Q: What does ωB97M-V//r²SCAN+rVV10 give for (cyclopentadienyl)tris(dimethylamido)hafnium adsorbed on a full inhibitor layer of benzotriazole (bound by benzotriazole + OH* → C6H4N3* + H2O; 4.2 per nm²), less one molecule per cell, on non-crystalline HfO2 with 6.7 surface OH groups per square nanometer (in-plane cell area 1.19 nm²) (remark: not checked against measurements; one patch of a glass that a learned potential made)?
A: The molecular adsorption energy, E(surface + molecule) − E(surface) − E(molecule) is -0.97 eV.